heavily yttrium-doped GaN (P63mc, 6.25% of the gallium replaced, 2.7×10²¹ dopant atoms/cm³), periodic charge-neutral doping, pristine r2SCAN lattice constants, SOC not included | r2SCAN meta-GGA (remark: not checked against measurements) | mean energy of the Y d level in the conduction band (above the valence band edge): 5.78 eV | bottom of the Y d level in the conduction band (above the valence band edge): 4.86 eV | top of the Y d level in the conduction band (above the valence band edge): 6.86 eV | filling of the Y d level in the conduction band: 0.0 % | share on Y of the Y d level in the conduction band: 35 %